Simulation summary

- BeLi$_2$SiC$_2$ (space group I$\bar{4}$2d): TASK TASK-calculated energy separation between the lowest direct gap and the fundamental gap 0.00 eV
- 2H-copper(I) aluminate (space group P6$_3$/mmc): TASK TASK-calculated energy separation between the lowest direct gap and the fundamental gap 0.57 eV
- cubic dysprosium(III) oxide: TASK (remark: 4f levels left out) TASK-calculated energy separation between the lowest direct gap and the fundamental gap 0.03 eV
- cubic pyrochlore yttrium digermanate: TASK TASK-calculated energy separation between the lowest direct gap and the fundamental gap 0.17 eV
- magnesium aluminium oxide (MgAl$_2$O$_4$) (space group Imma): TASK TASK-calculated energy separation between the lowest direct gap and the fundamental gap 0.00 eV
- Al$_4$InN$_5$ (space group Cmc2$_1$): TASK TASK-calculated energy separation between the lowest direct gap and the fundamental gap 0.00 eV
- HfTa2Co2CuInSn2 (space group P3m1): TASK TASK-calculated energy separation between the lowest direct gap and the fundamental gap 0.35 eV
- Ag$_2$Y$_2$Ba$_3$O$_5$Te$_2$ (space group Cmc2$_1$): TASK TASK-calculated energy separation between the lowest direct gap and the fundamental gap 0.00 eV